Simulation summary

* the reaction Rh(CH2CHCHCH2)(Cp)* → Rh(CH2CHCHCH2)* + (Cp)* on Rh(111): r2SCAN+rVV10//rev-vdW-DF2 (remark: this method puts whole depositions too far uphill; the slab's lower magnetic state isn't used) ΔEr (each adsorbed species calculated separately) -0.69 eV
* Al/Al(111), single adatom at an A-type step with alternating Al and Mn edge atoms: transition-state theory on r2SCAN+rVV10 with PBEsol's prefactor (remark: this method missed its lab check on barriers; the search for paths was incomplete; the adatom is partly embedded, or the surface buckles under it; the added element's arrangement is assumed) ledge-diffusion hop rate per path along the step bottom at 25 °C 11000 s⁻¹, ledge-diffusion hop rate per path along the step bottom at 100 °C 630000 s⁻¹, ledge-diffusion hop rate per path along the step bottom at 250 °C 6.2e+07 s⁻¹, ledge-diffusion hop rate per path along the step bottom at 400 °C 7.9e+08 s⁻¹
* gaseous Rh(dmae)2⁻, singlet, anion of: bis(2-dimethylaminoethoxo)rhodium: ωB97X-D3(BJ) center-to-ligand Rh-O separation 2.092 angstrom, center-to-ligand Rh-N separation 2.099 angstrom, N–Rh–N interatomic angle 179 deg, N-Rh-O bond angle (min.) 85 deg, widest N–Rh–O angle 95 deg, O–Rh–O interatomic angle 180 deg
* amorphous mixed oxide of indium, gallium and zinc in the atomic proportions 5:1:3, O atom (bonded to 4 In at 2.14 to 2.26 Å), defect-free, quenched sample 2: LAK on r2SCAN geometries (remark: such values missed their lab check; a learned potential made the glass) ¹⁷O NMR quadrupolar coupling parameter C_Q -2.50 MHz
* Al-terminated θ-CuAl2(110) under a thin melt-quenched Ru layer, layer of 30 atoms per nm², mean of 2 samples, cut with its top layer 1.35 Å above the next (Al) layer, termination variant 1, 163 Å² surface cell: DFT-r2SCAN (remark: not checked against measurements; a learned potential made the layer; so thin a layer can crystallize, which makes the result depend on the cell) fraction of reflected electrons with conserved in-plane wavevector 0.28, interband reflection probability of electrons 0.49
* atomic H overlayer on the Hf-N co-terminated (100) face of HfN, 1.03 nm² cell: r2SCAN+rVV10//rev-vdW-DF2 (remark: not checked against measurements; the program warned about an electronic state) average formation energy per adsorbate at a coverage of 1.0 nm⁻², relative to gas-phase H2 -0.57 eV, average formation energy per adsorbate at a coverage of 3.9 nm⁻², relative to gas-phase H2 -0.47 eV, average formation energy per adsorbate at a coverage of 9.7 nm⁻², relative to gas-phase H2 -0.40 eV, average formation energy per adsorbate at a coverage of 11.7 nm⁻², relative to gas-phase H2 -0.40 eV, average formation energy per adsorbate at a coverage of 13.6 nm⁻², relative to gas-phase H2 -0.40 eV, average formation energy per adsorbate at a coverage of 15.6 nm⁻², relative to gas-phase H2 -0.40 eV
* hydroxylated monoclinic ZrO2(-111) surface (4.5 bridging OH/nm²), C atom (in C2F3O2; bonded to 2 O and C) of reacted CF3COOH (split into C2F3O2 (on Zr) and H (on O)), coverage 0.75 per nm²: r2SCAN ΔSCF on r2SCAN+rVV10 geometries (remark: not checked against measurements; other products may be lower; less sure, as electrons probably drifted into a level that the hole pulls down) ΔBE(C 1s) vs. C bonded to 2 O and C in CF3COOH(g) -2.46 eV, ΔBE_final-state(C 1s) vs. C bonded to 2 O and C in CF3COOH(g) -1.93 eV
* Mo substituting for Se in free-standing monolayer 2H-MoSe2: r2SCAN+rVV10 (remark: such values missed their lab check) (0/+) donor level above the valence band 0.31 eV, (0/+) donor level below the conduction band 1.26 eV, (+1/0) transition level referenced to vacuum -5.27 eV, (-/0) acceptor level above the valence band 1.22 eV, (-/0) acceptor level below the conduction band 0.35 eV, (0/-1) transition level referenced to vacuum -4.36 eV
* reaction WF4Cl2(g) + e⁻ → WF3Cl2(g) + F⁻(g): PBE0-D3(BJ)//ωB97X-D3(BJ) (remark: not checked against measurements) 0 K thermochemical threshold energy 1.09 eV
* sapphire (Al2O3), antimony incorporated on the aluminum sublattice (Sb(Al)), charge +2: DFT-PBEsol minimum principal value of the onsite force-constant tensor Φii of the antimony atom 40.1 eV/Å², Sb self-force constant in the principal direction of intermediate stiffness 45.5 eV/Å², on-site force constant of Sb along the stiffest direction 45.5 eV/Å²
* diamond cubic Si (Fd-3m), defect pair of bismuth on a lattice site and fluorine in an interstitial position (Bi(Si)–F(i)), charge 0, C3v symmetry, atom: the defect's F, with 1 Si as neighbours: DFT-r2SCAN single-atom spring constant k_max along the stiffest direction with all other atoms clamped 15.1 eV/Å², intermediate principal value of the onsite force-constant tensor Φii (all other atoms clamped) 4.86 eV/Å², minimum principal value of the onsite force-constant tensor Φii (all other atoms clamped) 4.82 eV/Å²
* NiAs-type NiBi, r2SCAN structure: r2SCAN + Boltzmann transport with a constant mean free path (remark: not checked against measurements) three-axis average of the transverse orbital MR at a field-mean free path product of 100 T nm 0.94 %, three-axis average of the transverse orbital MR at a field-mean free path product of 1000 T nm 28 %, orbital Δρ∥/ρ0 averaged over three axes at Bℓ = 100 T·nm 0.46 %, orbital Δρ∥/ρ0 averaged over three axes at Bℓ = 1000 T·nm 12 %
* amorphous mixed oxide of indium, gallium and zinc in the atomic proportions 2:3:1, O atom (bonded to 2 Ga and 1 Zn; 3.09 Å from the defect) at an O vacancy (charge 0; the missing O was bonded to 1 In and 2 Ga; nearest metals Ga at 1.4 Å, Ga at 1.7 Å, In at 2.3 Å, Ga at 3.5 Å and Zn at 3.6 Å): DFT-r2SCAN (remark: not checked against measurements; a learned potential made the glass; with the core hole its sign may differ) O 1s XPS binding energy shift (initial-state approximation) referenced to the mean of all O sites in the defect-free film -0.22 eV, initial-state O 1s core-level binding energy shift relative to the same atom in the defect-free structure -0.07 eV
* a-AlN, one Kr atom: transition-state theory on r2SCAN+rVV10 (remark: not checked against measurements; a learned potential made the glass; uncertain by an order of magnitude or more; a real film may be far more permeable; in some cells a lower path may be missing, or the gas only turns or shifts at the saddle) log10 P (P in mol m⁻¹ s⁻¹ Pa⁻¹, dilute gas, 25 °C, median of 5 cells) -167.7, log10 P (P in mol m⁻¹ s⁻¹ Pa⁻¹, dilute gas, 200 °C, median of 5 cells) -111.1, log10 P (P in mol m⁻¹ s⁻¹ Pa⁻¹, dilute gas, 400 °C, median of 5 cells) -82.4
* F⁻-induced Si–Si bond scission in the silicon model cluster Si(SiH3)2(OH)–SiH3 in water, 1 further explicit water, etchant at 1 mol/L, associative path: ωB97M-V/SMD//B3LYP-D4 (remark: this method missed its lab check; with so few waters the separated reactants lie too high, so the etchant seems too reactive) electronic energy of the exit-channel complex relative to the separated-reactant asymptote -120.4 kJ mol⁻¹
* monoclinic HfO2 (P21/c), interstitial N, net spin 0 μB at charge -1 and 1 μB at charge -2: r2SCAN + one-dimensional multiphonon theory with HSE06 coupling (remark: one charge is never the lowest (negative U); one vibration describes it poorly; from an extrapolated curve; such values missed their lab check badly, and real capture can be far faster) σn (direct multiphonon, 300 K, q = -1) 5.5e-24 cm²
* an isolated pair of neutral W and Au atoms, lowest electronic state found, head-on collision, by centre-of-mass energy: scalar-relativistic LDA (remark: not checked against measurements; lacks spin-orbit coupling, which matters here) classical turning point at 1 eV 1.900 angstrom, classical turning point at 3 eV 1.833 angstrom, classical turning point at 10 eV 1.685 angstrom, classical turning point at 30 eV 1.486 angstrom, classical turning point at 100 eV 1.235 angstrom, classical turning point at 300 eV 1.005 angstrom
* GaN(10-10)-supported Mo_2 cluster (bare support), lowest form found, unreacted with the surface: HSE06+D3(BJ)//r2SCAN+rVV10 (remark: the same calculation in r2SCAN+rVV10 missed its lab check) per-atom dissociation energy of the supported cluster into isolated adatoms 0.94 eV, adatom detachment energy (one atom, final state an isolated adatom) 1.88 eV, binding energy per atom relative to free atoms (positive = bound) 3.52 eV
* cubic GaAs, bromine substitutional on arsenic: DFT-r2SCAN d_min(Br–Ga), q = +2 2.72 angstrom, off-center distance of the Br dopant, charge state +2 0.06 angstrom, d_min(Br–Ga), q = 0 2.52 angstrom, off-center distance of the Br dopant, charge state 0 0.83 angstrom
* amorphous In-Ga oxide (In:Ga = 2:1), O atom (bonded to 3 In and 1 Ga; 3.86 Å from the defect) at an O vacancy (charge 0; the missing O was bonded to 2 In and 1 Ga; nearest metals In at 1.5 Å, In at 1.8 Å, Ga at 1.9 Å, Ga at 3.5 Å and In at 3.6 Å): DFT-r2SCAN (remark: not checked against measurements; a learned potential made the glass; with the core hole its sign may differ) O 1s XPS binding energy shift (initial-state approximation) referenced to the mean of all O sites in the defect-free film 0.82 eV, initial-state O 1s core-level binding energy shift relative to the same atom in the defect-free structure 0.37 eV
* amorphous indium gallium oxide (1:1 In:Ga) with one O replaced by F, at an O site originally bonded to Ga at 1.98 Å, Ga at 2.04 Å, In at 2.16 Å, In at 2.54 Å, Fermi level at the conduction band minimum, against ½F2 and ½O2: DD-PBE0 (remark: a learned potential made the glass; not checked against measurements; one site in one model) energy required to form the defect in charge state +1 -0.38 eV, energy required to form the defect in charge state -1 0.49 eV
* TiF4(a) → TiF3(a) + F(a) on the Al-terminated (110) face of Al3Ti: harmonic transition-state theory on r2SCAN+rVV10//rev-vdW-DF2 (remark: the same calculation in rev-vdW-DF2 missed its lab check on barriers) lg(k_fwd/s⁻¹) at 200 °C 1.1, lg(k_fwd/s⁻¹) at 300 °C 3.3, lg(k_fwd/s⁻¹) at 400 °C 4.8, log10 of the reactive uptake coefficient per gas-surface collision at T = 300 °C 0.0
* P adlayer on the Si-terminated Mo5Si3(110) surface, 1.01 nm² cell: r2SCAN+rVV10//rev-vdW-DF2 (remark: not checked against measurements) average formation energy per adsorbate with respect to PH3 and H2 gases, 1.0 adsorbates/nm² -1.36 eV, average formation energy per adsorbate with respect to PH3 and H2 gases, 4.0 adsorbates/nm² -1.28 eV, average formation energy per adsorbate with respect to PH3 and H2 gases, 6.0 adsorbates/nm² -1.13 eV, average formation energy per adsorbate with respect to PH3 and H2 gases, 8.0 adsorbates/nm² -0.86 eV, average formation energy per adsorbate with respect to PH3 and H2 gases, 11.9 adsorbates/nm² -0.53 eV, average formation energy per adsorbate with respect to PH3 and H2 gases, 13.9 adsorbates/nm² -0.45 eV
* unimolecular decomposition of the isolated CoH(CO) cation to CoH + CO⁺: ωB97M-V//ωB97X-D3(BJ) (remark: not checked against measurements; the double hybrid and the other functionals disagree; a ground state's spin is unsure) reaction energy for dissociation at 0 K 7.31 eV